Simulation summary

CaGeVO4 in Pnma by r2SCAN+U => largest local moment 2.27 Bohr magnetons, saturation magnetization 0.00 T, ferromagnetic stabilization energy relative to the lowest competing magnetic order -34 meV per magnetic atom
Hf15VO32 in Cm by r2SCAN meta-GGA (remark: the magnetic order is undecided) => largest local moment 0.80 Bohr magnetons, saturation magnetization 0.02 T, ferromagnetic stabilization energy relative to the lowest competing magnetic order 0.0 meV per magnetic atom